Calculated properties

- Li1 Pm2 S4 Tl1 (space group Cmcm): r²SCAN+rVV10 hole mass (along a) 0.55 m_e, hole mass (along b) 1.1 m_e, hole mass (along c) 2.8 m_e
- Cr1 Mn1 O4 (space group Cmcm): r²SCAN+U hole mass (along c) 1.4 m_e, hole mass (along a) 2.2 m_e, hole mass (along b) 5.6 m_e
- Se2Br2 (space group P21/c): r²SCAN+rVV10 hole mass (at 8° from [10−1]) 1.2 m_e, hole mass (at 24° from the normal to the ab plane) 2.1 m_e, hole mass (along b) 5.6 m_e
- Ba2 Si1 (space group Pnma): DFT-r2SCAN hole mass (along b) 0.21 m_e, hole mass (along a) 1.1 m_e, hole mass (along c) 1.2 m_e
- Mo1 O6 Sc2 V1 (space group R3): r²SCAN+U hole mass (in the ab plane) 25 m_e
- Cl8 K2 Rh1 Tl1 (space group P2/m): r²SCAN+rVV10 hole mass (along c) 1.8 m_e, hole mass (along a) 26 m_e
- Br6 Cu1 Pu1 (space group C2/m): r²SCAN+rVV10 hole mass (at 6° from [10−1]) 0.92 m_e, hole mass (at 7° from [101]) 5.7 m_e, hole mass (along b) 8.9 m_e
- PbSnBr4 (space group C2/m): r²SCAN+rVV10 hole mass (along b) 0.84 m_e, hole mass (at 11° from a) 0.93 m_e, hole mass (at 11° from the normal to the ab plane) 3.3 m_e
- La1 Rb1 Se1 Te1 (space group R3m): r²SCAN+rVV10 hole mass (in the ab plane) 0.71 m_e, hole mass (along c) 3.9 m_e
- Br3 Ce1 F1 (space group Pmma): r²SCAN+rVV10 hole mass (along a) 1.2 m_e, hole mass (along c) 2.2 m_e, hole mass (along b) 6.1 m_e
- Cr4 Fe1 Mg1 O8 (space group Cm): r²SCAN+U hole mass (at 13° from c) 8.2 m_e, hole mass (along b) 8.4 m_e, hole mass (at 13° from the normal to the bc plane) 47 m_e
- Mg5 Mn1 O6 (space group C2/m): r²SCAN+U hole mass (along b) 7.5 m_e, hole mass (at 7° from a) 40 m_e
- HoErAc2O6 (space group P21/c): DFT-r2SCAN hole mass (along a) 2.2 m_e, hole mass (along b) 4.0 m_e, hole mass (normal to the ab plane) 4.8 m_e
- C13H9AlBCl6N (space group P-1): r²SCAN+rVV10 hole mass (at 10° from [110]) 1.6 m_e, hole mass (at 3° from [1−10]) 3.2 m_e
- Mg1 P2 Rb2 Zn1 (space group Ibam): r²SCAN+rVV10 hole mass (along c) 0.47 m_e, hole mass (along a) 0.54 m_e, hole mass (along b) 6.8 m_e
- Al1 O5 Ti2 (space group Cmcm): r²SCAN+U hole mass (along c) 0.64 m_e, hole mass (along b) 3.3 m_e, hole mass (along a) 13 m_e